Calculated properties

Compound & Space group & System & Method & Band gap of the bands used, in HSE06 with spin-orbit coupling [eV] \\
\hline
LaNa$_{6}$Sb$_{3}$ & R$\bar{3}$m & temperature: 900, bands: hse06, carriers: electrons, doping: 19 & r²SCAN's bands fitted to HSE06's (with spin-orbit coupling) & 0.93 \\
Ag$_{4}$CdSi$_{2}$Te$_{7}$ & C2 & temperature: 600, bands: hse06, carriers: holes, doping: 19 & r²SCAN's bands fitted to HSE06's (with spin-orbit coupling) & 0.98 \\